Within B3LYP-D4/C-PCM with no outer waters, the aqueous species TiCl(H2O)5³⁺ (octahedral, S = 0) is found to have a highest harmonic wavenumber of 3777 cm-1.